MACE-MPA-0 (machine-learned potential) run on Fe2PdNi5 (space group Pbam), +0.5% biaxial strain in the (001) plane finished: average volume per atom = 11.9 Å^3/atom
HSE06+D3 run on N (space group P63/mmc), +2% biaxial strain in the (0001) plane (remark: doubtful: two programs disagree under rev-vdW-DF2) finished: average volume per atom = 22.2 Å^3/atom
DFT (LDA) run on MgAl₂GeO₆ (space group P-3m1), -2.4% (0001) biaxial strain, out-of-plane dimension fixed finished: E(ε) − E(0) = 17.75 meV atom⁻¹, average in-plane stress (tensile positive) = -12.11 GPa
TPSS run on Mg₂GeO₄ (space group C2/m) finished: photon energy at which the absorption coefficient reaches 10 μm⁻¹ = 4.469 eV, reflectivity at 589 nm = 10.66 %, RI at 589 nm = 1.970, absorption index k at 589 nm = 0.000, RI at 193 nm = 2.041, absorption index k at 193 nm = 0.400; vs lab value: Mg2GeO4 (spinel, Fd-3m): refractive index = 1.768 (at 589 nm)
DFT-PBEsol run on In₄BiSe₃ (space group I4/mmm) finished: density of electronic states g(E) within roughly 0.2 eV on either side of the Fermi level = 0.367 states/eV per atom
DFT-r2SCAN run on Cu₂ZnGeS₄ (space group Ama2), (100) biaxial strain, ε = -0.75% finished: cell length a = 7.779 Å, b lattice parameter = 7.420 Å, cell parameter along the c axis = 10.39 Å, ρ = 4.358 g/cm^3, mean nearest-neighbour distance = 2.254 Å, shortest center-to-vertex distance in the S coordination polyhedron = 2.219 Å; vs lab value: unstrained Cu2ZnGeS4 (orthorhombic, Pmn21): density = 4.37 g/cm³ (experimental density)
DFT-PBEsol run on CaScSb₂ (space group I4/mmm) finished: density of electronic states g(E) within roughly 0.2 eV on either side of the Fermi level = 0.803 states/eV per atom
DFT-r2SCAN run on Mn₂Fe₅Pd₃ (space group P2/m) (remark: doubtful) finished: average volume per atom = 13.6 Å^3/atom
DFT-HSE06 run on InSbS₂ (space group R3m), (0001) biaxial strain, ε = +1.5% finished: computed minimum vertical band gap = 0.839 eV, harmonic average of the effective mass of holes over crystal directions = 0.452 m0
DFT-r2SCAN run on CaRh₂O₆ (space group P-31m) finished: ρ = 4.972 g/cm^3, mean nearest-neighbour distance = 1.996 Å, cell length a = 5.163 Å, cell parameter along the c axis = 4.946 Å, ⟨dNN⟩ (Ca site, 6-fold coordination) = 2.364 Å
DFT-HSE06 run on Mn₂Hg₅Ga (space group Pbam) (remark: not the ground state) finished: average volume per atom = 22.1 Å^3/atom
rev-vdW-DF2 run on GaAs5 (space group Cc), at 2 GPa finished: cell length a = 9.049 Å, b lattice parameter = 10.98 Å, cell parameter along the c axis = 5.451 Å, ρ = 5.867 g/cm^3, mean nearest-neighbour distance = 2.496 Å, shortest center-to-vertex distance in the Ga coordination polyhedron = 2.543 Å
DFT-r2SCAN run on TaPt₆Pb (space group Amm2), (100) biaxial strain, ε = -0.5% finished: density of electronic states g(E) within roughly 0.4 eV on either side of the Fermi level = 0.492 states/eV per atom, E(ε) − E(0) = 0.652 meV atom⁻¹, average in-plane stress (tensile positive) = -1.242 GPa
DFT-r2SCAN run on ScCa₂TaO₆ (space group P4/mmm) (remark: doubtful) finished: electron band mass = 0.45 m0
DFT-PBEsol run on CsAlSe2 (space group C2/c) finished: transverse wave speed cT in a polycrystalline solid = 1.369 km s⁻¹, elastic Debye temperature θD = 141.4 K
GAM run on GaBiS₂ (space group R-3m) finished: harmonic average of the effective mass of holes over crystal directions = 0.192 m0
r2SCAN+rVV10 run on Mg₄ZrAg₅ (space group P4/mmm), +1% (110) biaxial strain, out-of-plane dimension fixed finished: density of electronic states g(E) within roughly 0.2 eV on either side of the Fermi level = 0.467 states/eV per atom
DFT-PBEsol run on Ca₂ZnO₃ (space group Immm) finished: G_VRH = 39.16 GPa, isotropic Young's modulus in the Voigt–Reuss–Hill (VRH) scheme = 106.7 GPa, νH = 0.363, longitudinal sound speed in the polycrystalline material = 6.434 km s⁻¹, transverse wave speed cT in a polycrystalline solid = 2.986 km s⁻¹
DFT-r2SCAN run on VPt3 (space group Pm-3m), at 1.5 GPa (remark: doubtful) finished: average band velocity magnitude at EF = 2.957 10⁵ m/s
SevenNet-l3i5 (machine-learned potential) run on Ti₆W₅Co (space group Immm) finished: G_VRH = 47.34 GPa, isotropic Young's modulus in the Voigt–Reuss–Hill (VRH) scheme = 131.2 GPa, νH = 0.386, longitudinal sound speed in the polycrystalline material = 4.758 km s⁻¹, transverse wave speed cT in a polycrystalline solid = 2.052 km s⁻¹, elastic Debye temperature θD = 276.4 K
DFT-PBEsol run on B2 FeRh (space group Pm-3m) finished: elastic Debye temperature θD = 416.3 K
rVV10 run on C₈H₆I₄ (space group P-1) finished: average volume per atom = 16.5 Å^3/atom
DFT-PBEsol run on Bi₃RuTi₂O₉ (space group P-3m1) finished: computed band-gap energy = 0.00 eV
DFT-PBEsol run on Mg2GaVO6 (space group R3) finished: computed band-gap energy = 1.95 eV